Computed values

Crystal	Space group	Case	Theory	Remark	ΔE_sub [eV]
PtGaGe	F-43m, no. 216	Au-for-Pt substitution, 1 in 8	r2SCAN+SOC	doubtful	1.09
3R graphite (C)	-	Cl at a substitutional site, 1 in 64	LDA	doubtful: it includes the strain energy of another functional's geometry	7.55
Nb2AsP	Pc, no. 7	Ti-for-Nb substitution (next to 1 As and 5 P), 1 in 16	PET-OMat-S (machine-learned potential)	-	-0.23
PdTe2	Pa-3, no. 205	Cl-for-Te substitution, 1 in 16	PET-OMAD-S (machine-learned potential)	-	-0.08
full-Heusler Co2MnGa	-	Ti-for-Ga substitution, 1 in 8	PBEsol	-	-0.15
CaAgZn4	F-43m, no. 216	Sr-for-Ca substitution, 1 in 4	r2SCAN+SOC	-	0.45
SrCr2P2	I4/mmm, no. 139	Zr-for-Sr substitution, 1 in 5	SevenNet-0 (machine-learned potential)	-	1.19
TiPtTe4	P-3m1, no. 164	Sb-for-Te substitution (next to 3 Ti), 1 in 16	r2SCAN+D3(BJ)	-	0.92
KAuSe	Cmcm	Zn substituting for Au, 1 in 8	optB88-vdW	doubtful: it includes the strain energy of another functional's geometry	1.09
PtPd6Cu	P4/mmm, no. 123	Ag-for-Cu substitution, 1 in 4	PBEsol	-	0.26
GaAl7As8	Amm2, no. 38	Cd-for-Al substitution (site 4 of 4), 1 in 21	HSE06	doubtful	2.00
Cd4ZnO5	R3m, no. 160	Cu-for-Zn substitution, 1 in 4	vdW-DF-cx	doubtful: it includes the strain energy of another functional's geometry	2.65
VSiTe	P4/nmm, no. 129	I-for-Te substitution, 1 in 8	PET-OMat-S (machine-learned potential)	doubtful: it includes the strain energy of another functional's geometry	0.35
Ba2YInSe5	P21, no. 4	As-for-Se substitution (next to 1 Y), 1 in 20	r²SCAN	-	2.76
MgSc2GeO6	R3, no. 146	Zr-for-Sc substitution (site 1 of 2), 1 in 14	r²SCAN	-	2.43
PtNi7Ge5Si3	Pm, no. 6	Mn-for-Ni substitution (site 2 of 7), 1 in 14	PBEsol	-	0.64